crystal	symmetry	system	functional	remark	result
ScBiO<sub>4</sub>	Cmmm, orthorhombic	-	DFT-HSE06	-	lattice constant a 6.709 Å; lattice constant b 6.979 Å; lattice constant c 3.264 Å; density 6.910 g/cm³; mean distance to the nearest neighbour 2.076 Å; mean distance from Bi to its 6 nearest neighbours 2.093 Å
CaLaRh<sub>4</sub>In<sub>2</sub>	P-6m2, hexagonal	-	r2SCAN+SOC	-	density of states within about 0.4 eV of the Fermi level 0.648 states/eV per atom
TaNbW<sub>4</sub>Mo<sub>2</sub>	P-4m2, tetragonal	V<sub>W</sub> (q = 0) defect (site 1 of 3), 32-atom supercell	DFT-r2SCAN	-	density of states within about 0.4 eV of the Fermi level 0.586 states/eV per atom
Cd<sub>4</sub>HgZnS<sub>6</sub>	P3m1, trigonal	Hg<sub>S</sub> (q = 0) defect (site 5 of 6), 36-atom supercell, elemental reference states	DFT-r2SCAN	-	formation energy 4.13 eV
KInIBr<sub>2</sub>	P1, triclinic	-	HISS+SOC	-	volume 39.4 Å³ per atom
Cd<sub>2</sub>In<sub>2</sub>O<sub>5</sub>	R3m, rhombohedral	-	DFT-r2SCAN	-	electron effective mass 0.14 electron masses
PH4Br	P4/nmm	sheet, 3 layers	rVV10	doubtful	hole mass (harmonic mean over directions) 2.942 m_e
Zr2O	P42/mnm	-	HSE12s	-	theoretical band gap 0.00 eV
Zr9Mo4O3	P63/mmc	S substituting for O, 1 in 6	DFT (LDA)	-	density of states within about 0.4 eV of the Fermi level 0.717 states/eV per atom
Hf4Ta4TeSe3	I4mm	-	rVV10	-	density of states within about 0.4 eV of the Fermi level 0.622 states/eV per atom; energy of mixing from HfTaSe and HfTaTe in the P4/nmm structure 2.230 meV/atom
GeSi3	Pmmn	(001) surface, 21.9 Å film, hydrogen-capped	DFT-HSE06	doubtful: the cell's symmetry or starting geometry may have kept it from a lower structure	surface energy relative to the bulk and H2 molecules 0.578 J/m²
MgCrGaS4	Imma	Sb substituting for S (next to 1 Cr, 2 Ga and 1 Mg), 1 in 16	DFT-PBEsol	doubtful: the moment doesn't fit the electron count, so bands are partly filled on this k-mesh	net spin moment of the cell 11.67 μB; largest spin moment on one atom 2.722 μB